Calculated properties

compound & case & functional & remark & average defect scattering rate of 0.5 THz phonons from mass contrast alone [ns⁻¹] & average defect scattering rate of 1 THz phonons from mass contrast alone [ns⁻¹] \\
\hline
ZnO & Mg at the Zn position, neutral, defect concentration 1 × 10²⁰ cm⁻³ & HSE06 (partly with r²SCAN force constants) + T-matrix and Boltzmann transport & the same calculation in r2SCAN missed its lab check; the longest shear waves are probably too slow & 0.0042 & 0.060 \\